DFT (PBEsol) run on LiBa3Nb2O5(BO3)2F (Amm2, no. 38) finished: incompressibility = 106 GPa
Boltzmann equation in PET-MAD, on a structure that the potential relaxed and DFT didn't run on RuBeSi (I4mm, no. 107), temperature: 300, grain: 20 finished: MLIP-predicted mean relative line width of the phonon modes at 300 K from the Peierls-Boltzmann equation = 0.80 %, relative coherence contribution to the lattice thermal conductivity at 300 K (BTE, machine-learned potential) = 0.00 %, Γ_4ph/Γ_total of heat-carrying modes (300 K, BTE, ML potential) = 3.0 %, phonon MFP at 50% of cumulative κL at 300 K from the Boltzmann transport equation with an MLIP = 25.9 nm
r2SCAN's bands fitted to HSE06's (with spin-orbit coupling) run on vysotskite (PdS), temperature: 600, bands: hse06, carriers: electrons, doping: 19 finished: bandgap of the input band structure (HSE06 with SOC) = 0.87 eV
DFT (r2SCAN) run on Mo4Al3Ge5 (P1, no. 1) finished: incompressibility = 176 GPa
DFT (r2SCAN) run on Ba2PbSbO6 (R-3, no. 148) finished: theoretical Eg = 0.00 eV
DFT (r2SCAN) run on Si4As2O11 (P1, no. 1) finished: shear modulus of elasticity = 18 GPa, Young modulus = 42 GPa
hybrid DFT (HSE06) run on Ra4ZrTi2SnO12 (P6_3mc, no. 186) finished: mean atomic volume = 14.4 Å³/atom
DFT (r2SCAN) run on Lu4B6O15 (R3, no. 146) finished: mean atomic volume = 14.0 Å³/atom